At the r2SCAN+U level, a (11-1)-oriented surface of KMnF4·H2O (C2/c, No. 15) (top layer H, then K, from the bulk band edges) shows an E_vac − E_CBM of 4.01 eV.

According to r2SCAN, the (010) surface of Pb2Ti4O9F2 (C2/m) (ending in Pb2Ti4O9F2 over Pb2Ti4O9F2, from the bulk band edges) has an E_vac − E_CBM of 3.52 eV.

At the HSE06 level, the (011) surface of C8H40N4O16P4 (P21/c) (ending in H (out of 4 H) over CH2 (out of CH3O2), H (out of HN), half a plane of H, H, C, N (out of HN), HO2 (out of CH3O2), 2 H, H, 3 H (out of 4 H) and CO, from the bulk band edges) shows an E_vac − E_CBM of -0.85 eV.

According to r2SCAN, a (110)-oriented surface of Gd11Y5O24 (C2, No. 5) (top layer GdO3, then 2 Gd and YO3, from the bulk band edges) has an E_vac − E_CBM of 0.72 eV.

At the HSE06 level, the (0001) surface of ScTiSbO6 (P-31c) (ending in half a plane of Sc over 3 O, from the bulk band edges) shows an E_vac − E_CBM of 5.06 eV.

According to HSE06, a (112)-oriented surface of CaZr(AsO4)2 (I-4m2, No. 119) (top layer 2 O, then O, from the bulk band edges) has an E_vac − E_CBM of 2.61 eV.

At the HSE06 level, a (10-10)-oriented surface of Ho3CuSiS7 (P63, No. 173) (top layer S, then S and Ho, from the bulk band edges) (remark: 4f levels left out) shows an E_vac − E_CBM of 3.56 eV.

According to HSE06, a (10-11)-oriented surface of Cs3Zr7BCl20 (R-3c, No. 167) (top layer Cl, then 2 Cl (out of ZrCl3), ZrCl2 (out of ZrCl4), ZrCl2 (out of ZrCl3) and Cl, from the bulk band edges) has an E_vac − E_CBM of 3.62 eV.

According to HSE06, the (11-1) surface of BeP2 (C2/c) (ending in Be3P3 over BeP5, from the bulk band edges) has an E_vac − E_CBM of 3.85 eV.

According to r2SCAN+U, the (100) surface of Na3CoO3 (P-1) (ending in Na over Na and 2 O, from the bulk band edges) has an E_vac − E_CBM of 0.79 eV.

At the r2SCAN+rVV10 level, the (10-10) surface of Ba4Ge3S9Cl2 (P63) (ending in S (out of BaS) over half a plane of Cl, Ba (out of BaS) and S, from the bulk band edges) shows an E_vac − E_CBM of 3.81 eV.

According to HSE06, a (11-20)-oriented surface of Sn3(PO4)F3 (R3, No. 146) (top layer Sn, then F, from the bulk band edges) has an E_vac − E_CBM of 2.00 eV.

According to r2SCAN, the (010) surface of ZnInAlO4 (Cmcm) (ending in 2 O over Zn, from the bulk band edges) has an E_vac − E_CBM of 5.61 eV.

At the HSE06 level, a (20-1)-oriented surface of La2SiO5 (C2/c, No. 15) (top layer half a plane of O, then O, from the bulk band edges) shows an E_vac − E_CBM of 0.66 eV.

According to HSE06, the (110) surface of Y2MgSe4 (Fd-3m) (ending in half a plane of YSe2 over YMgSe2, from the bulk band edges) has an E_vac − E_CBM of 4.31 eV.

At the HSE06 level, a (010)-oriented surface of C16H17ClO2Sn (Cc, No. 9) (top layer H, then H (out of HC), C2Cl (out of HC4Cl), H (out of H2C), C (out of HC2), HC, HC, HC (out of HC2), HC (out of H2C), O, H, HC2 (out of HC4Cl), H3C, C (out of HC), H and Sn, from the bulk band edges) shows an E_vac − E_CBM of 1.46 eV.

At the r2SCAN level, a (10-14)-oriented surface of Ag2Nb4O11 (R-3c, No. 167) (top layer 2 O, then Nb2O, from the bulk band edges) shows an E_vac − E_CBM of 4.26 eV.

At the HSE06 level, a (11-20)-oriented surface of Ga2CrVO6 (R3, No. 146) (top layer O, then 2 O, from the bulk band edges) shows an E_vac − E_CBM of 3.70 eV.

According to HSE06, the (12-32) surface of Ba3YScS6 (R-3c) (ending in YS (out of Y2S3) over S, from the bulk band edges) has an E_vac − E_CBM of 2.31 eV.

At the r2SCAN level, a (10-1)-oriented surface of Ca4Ru2O9 (P21/c, No. 14) (top layer O, then Ca3O, from the bulk band edges) shows an E_vac − E_CBM of 2.98 eV.

According to r2SCAN+rVV10, a (10-2)-oriented surface of C11H11NO5Zn (P-1, No. 2) (top layer H (out of COH2), then CH2 (out of C5H3), half a plane of H, O (out of O2H), half a plane of H, OH (out of O2H), half a plane of H, N, C4H (out of C5H3), C, ZnCH, O, 3 C, COH (out of COH2) and H, from the bulk band edges) has an E_vac − E_CBM of 2.58 eV.

According to HSE06, a (103)-oriented surface of La2O2Te (I4/mmm, No. 139) (top layer O, then La2Te, from the bulk band edges) has an E_vac − E_CBM of 1.64 eV.

According to r2SCAN, a (110)-oriented surface of BaAl4O7 (C2/c, No. 15) (top layer AlO, then O, from the bulk band edges) has an E_vac − E_CBM of 1.22 eV.

At the r2SCAN level, a (112)-oriented surface of pseudowollastonite (CaSiO3) (C2/c, No. 15) (top layer O (out of SiO4), then Ca (out of CaSi), O, half a plane of Ca2Si2O4, O, O, Si (out of CaSi), CaO2, SiO3 (out of SiO4) and Ca2SiO2, from the bulk band edges) shows an E_vac − E_CBM of 2.03 eV.

At the r2SCAN+U level, a (100)-oriented surface of Sr2MnSi2O7 (P-421m, No. 113) (top layer O, then Sr, from the bulk band edges) shows an E_vac − E_CBM of 2.23 eV.

According to HSE06, a (10-10)-oriented surface of hexagonal YGaO3 (P63cm, No. 185) (top layer O, then YGaO, O and YGaO3, from the bulk band edges) has an E_vac − E_CBM of 1.81 eV.

At the r2SCAN level, a (10-10)-oriented surface of BiScTeO6 (P-31c, No. 163) (top layer Sc (out of ScTe), then 2 O, 2 O, Te (out of ScTe) and 2 O, from the bulk band edges) shows an E_vac − E_CBM of 3.03 eV.

According to HSE06, a (01-1)-oriented surface of Yb2(C2O4)(HPO3)2·4H2O (P-1, No. 2) (top layer H, then OH, from the bulk band edges) has an E_vac − E_CBM of 4.03 eV.

According to r2SCAN, a (11-1)-oriented surface of TiSi2O6 (C2/c, No. 15) (top layer O, then Si, from the bulk band edges) has an E_vac − E_CBM of 4.85 eV.

At the HSE06 level, a (001)-oriented surface of C4H4BrCsN2O3 (P21/c, No. 14) (top layer H, then O, from the bulk band edges) shows an E_vac − E_CBM of 2.18 eV.

At the HSE06 level, a (0001)-oriented surface of ZnFeIrO6 (P-31c, No. 163) (top layer 3 O, then FeIr, from the bulk band edges) shows an E_vac − E_CBM of 6.93 eV.

According to r2SCAN, a (100)-oriented surface of Sr3NF3 (Pm-3m, No. 221) (top layer SrF2, then Sr2NF, from the bulk band edges) has an E_vac − E_CBM of 0.49 eV.